Calculated properties

Crystal, Space group, Method, Result
KLi3PbO4, P-1, DFT (PBE), calculated Eg^dir 1.54 eV
CsMoCl4, Amm2, r²SCAN+U, heat of formation -1.6 eV/atom
cubic ReV, Pm-3m, DFT (r2SCAN), density 14.28 g cm⁻³; cohesion energy 6.55 eV/atom; electronic DOS g(EF) 0.43 per eV per atom
CsFeSe2, C2, DFT (r2SCAN), heat of formation -0.9 eV/atom